Mn3Ni3As2P (#189) by r2SCAN meta-GGA => Mn 3d projected DOS at the Fermi level (states/eV per Mn atom) 0.34, Ni 3d projected DOS at the Fermi level (states/eV per Ni atom) 0.43, As 4s projected DOS at the Fermi level (states/eV per As atom) 0.026, As 4p projected DOS at the Fermi level (states/eV per As atom) 0.21, P 3p projected DOS at the Fermi level (states/eV per P atom) 0.24
Hf6MoPd (#139) by r2SCAN meta-GGA => Hf 5d projected DOS at the Fermi level (states/eV per Hf atom) 1.03, Mo 4d projected DOS at the Fermi level (states/eV per Mo atom) 0.96, Pd 4d projected DOS at the Fermi level (states/eV per Pd atom) 0.52
SrMg3Ni (#221) by r2SCAN meta-GGA => Sr 4d projected DOS at the Fermi level (states/eV per Sr atom) 0.89, Ni 3d projected DOS at the Fermi level (states/eV per Ni atom) 0.46
Ti5Al2Sn (#140) by r2SCAN meta-GGA => Ti 3d projected DOS at the Fermi level (states/eV per Ti atom) 1.06, Al 3p projected DOS at the Fermi level (states/eV per Al atom) 0.19, Sn 5s projected DOS at the Fermi level (states/eV per Sn atom) 0.006, Sn 5p projected DOS at the Fermi level (states/eV per Sn atom) 0.12
Pt3Se4 (#166) by r2SCAN+rVV10 => Pt 5d projected DOS at the Fermi level (states/eV per Pt atom) 0.22, Se 4p projected DOS at the Fermi level (states/eV per Se atom) 0.33
ErIr3B2 (#191) by r2SCAN meta-GGA => Er 5d projected DOS at the Fermi level (states/eV per Er atom) 0.18, Ir 5d projected DOS at the Fermi level (states/eV per Ir atom) 0.33, B 2p projected DOS at the Fermi level (states/eV per B atom) 0.13
Sc3MgO (#63) by r2SCAN meta-GGA => Sc 3d projected DOS at the Fermi level (states/eV per Sc atom) 0.92, O 2p projected DOS at the Fermi level (states/eV per O atom) 0.021
Sr2NiRh4Sn3 (#115) by r2SCAN meta-GGA => Sr 4d projected DOS at the Fermi level (states/eV per Sr atom) 0.29, Ni 3d projected DOS at the Fermi level (states/eV per Ni atom) 1.40, Rh 4d projected DOS at the Fermi level (states/eV per Rh atom) 0.47, Sn 5s projected DOS at the Fermi level (states/eV per Sn atom) 0.052, Sn 5p projected DOS at the Fermi level (states/eV per Sn atom) 0.33
Ba2Sr3Ge3Si4 (#189) by r2SCAN meta-GGA => Ba 5d projected DOS at the Fermi level (states/eV per Ba atom) 0.27, Sr 4d projected DOS at the Fermi level (states/eV per Sr atom) 0.25, Ge 4s projected DOS at the Fermi level (states/eV per Ge atom) 0.008, Ge 4p projected DOS at the Fermi level (states/eV per Ge atom) 0.22, Si 3p projected DOS at the Fermi level (states/eV per Si atom) 0.093
Cr2Sb3 (#12) by r2SCAN meta-GGA => Cr 3d projected DOS at the Fermi level (states/eV per Cr atom) 0.35, Sb 5s projected DOS at the Fermi level (states/eV per Sb atom) 0.021, Sb 5p projected DOS at the Fermi level (states/eV per Sb atom) 0.30
1T-VS2 (P-3m1) by r2SCAN+rVV10 => V 3d projected DOS at the Fermi level (states/eV per V atom) 0.38, S 3p projected DOS at the Fermi level (states/eV per S atom) 0.030
Y2RhPdGa4 (Amm2) by r2SCAN meta-GGA => Y 4d projected DOS at the Fermi level (states/eV per Y atom) 0.74, Rh 4d projected DOS at the Fermi level (states/eV per Rh atom) 0.52, Pd 4d projected DOS at the Fermi level (states/eV per Pd atom) 0.19, Ga 4s projected DOS at the Fermi level (states/eV per Ga atom) 0.040, Ga 4p projected DOS at the Fermi level (states/eV per Ga atom) 0.38
La2RuPdN (#123) by r2SCAN meta-GGA => La 5d projected DOS at the Fermi level (states/eV per La atom) 0.37, La 4f projected DOS at the Fermi level (states/eV per La atom) 0.049, Ru 4d projected DOS at the Fermi level (states/eV per Ru atom) 0.54, Pd 4d projected DOS at the Fermi level (states/eV per Pd atom) 0.13, N 2p projected DOS at the Fermi level (states/eV per N atom) 0.13
La2PtGa7 (#115) by r2SCAN meta-GGA => La 5d projected DOS at the Fermi level (states/eV per La atom) 0.54, La 4f projected DOS at the Fermi level (states/eV per La atom) 0.12, Pt 5d projected DOS at the Fermi level (states/eV per Pt atom) 0.28, Ga 4s projected DOS at the Fermi level (states/eV per Ga atom) 0.053, Ga 4p projected DOS at the Fermi level (states/eV per Ga atom) 0.22
Pt3ZnAl2 (#123) by r2SCAN meta-GGA => Pt 5d projected DOS at the Fermi level (states/eV per Pt atom) 0.36, Zn 3d projected DOS at the Fermi level (states/eV per Zn atom) 0.006, Al 3p projected DOS at the Fermi level (states/eV per Al atom) 0.30
CrSb2S6 (#12) by r2SCAN+rVV10 => Cr 3d projected DOS at the Fermi level (states/eV per Cr atom) 0.19, Sb 5s projected DOS at the Fermi level (states/eV per Sb atom) 0.27, Sb 5p projected DOS at the Fermi level (states/eV per Sb atom) 0.032, S 3p projected DOS at the Fermi level (states/eV per S atom) 0.24
Li2UZr2S6 (C2/m) by r2SCAN meta-GGA => U 6d projected DOS at the Fermi level (states/eV per U atom) 0.54, U 5f projected DOS at the Fermi level (states/eV per U atom) 0.35, Zr 4d projected DOS at the Fermi level (states/eV per Zr atom) 1.04, S 3p projected DOS at the Fermi level (states/eV per S atom) 0.097
La6Zn5Si (#65) by r2SCAN meta-GGA => La 5d projected DOS at the Fermi level (states/eV per La atom) 1.14, La 4f projected DOS at the Fermi level (states/eV per La atom) 0.13, Zn 3d projected DOS at the Fermi level (states/eV per Zn atom) 0.014, Si 3p projected DOS at the Fermi level (states/eV per Si atom) 0.46
Y3ZrAl8 (#156) by r2SCAN meta-GGA => Y 4d projected DOS at the Fermi level (states/eV per Y atom) 0.79, Zr 4d projected DOS at the Fermi level (states/eV per Zr atom) 1.18, Al 3p projected DOS at the Fermi level (states/eV per Al atom) 0.18
Sr2Mg5Zn5 (#47) by r2SCAN meta-GGA => Sr 4d projected DOS at the Fermi level (states/eV per Sr atom) 0.92, Zn 3d projected DOS at the Fermi level (states/eV per Zn atom) 0.005
Y4CoAl (F-43m) by r2SCAN meta-GGA => Y 4d projected DOS at the Fermi level (states/eV per Y atom) 0.57, Co 3d projected DOS at the Fermi level (states/eV per Co atom) 0.31, Al 3p projected DOS at the Fermi level (states/eV per Al atom) 0.31
HgZn2O3 (#43) by r2SCAN meta-GGA => Hg 5d projected DOS at the Fermi level (states/eV per Hg atom) 0.002, Zn 3d projected DOS at the Fermi level (states/eV per Zn atom) 0.002, O 2p projected DOS at the Fermi level (states/eV per O atom) 0.007
PtCuZn (#156) by r2SCAN meta-GGA => Pt 5d projected DOS at the Fermi level (states/eV per Pt atom) 0.20, Cu 3d projected DOS at the Fermi level (states/eV per Cu atom) 0.082, Zn 3d projected DOS at the Fermi level (states/eV per Zn atom) 0.007
GdV6Sn6 (P6/mmm) by r2SCAN meta-GGA => Gd 5d projected DOS at the Fermi level (states/eV per Gd atom) 0.48, Gd 4f projected DOS at the Fermi level (states/eV per Gd atom) 0.026, V 3d projected DOS at the Fermi level (states/eV per V atom) 0.70, Sn 5s projected DOS at the Fermi level (states/eV per Sn atom) 0.010, Sn 5p projected DOS at the Fermi level (states/eV per Sn atom) 0.13